Calculations on ZrPd4Au4 (I4/mmm, #139) with DFT (PBEsol) yield a DOS within ~0.2 eV of EF of 0.268 states/eV per atom.
With HSE06+D3(BJ), we obtain for TiSnTaS6 (R3, #146) ((0001) plane strained biaxially by +0.8%) a mean atomic volume of 20.1 Å3/atom.
Calculations on CrRh5 (P4/mmm, #123) ([100] axis strained uniaxially by +1.2%) with DFT-LDA yield a calculated electronic band gap of 0.00 eV.
Calculations on HfTi2Zn2Al2 (C2/m, #12) with r2SCAN meta-GGA yield a theoretical density of 6.691 g/cm^3, an average nearest-neighbor distance of 2.661 Å, a lattice parameter a of 8.366 Å, a lattice parameter b of 5.838 Å, a lattice constant c of 9.559 Å and an angle between the a and c axes of the conventional cell of 102.6 deg.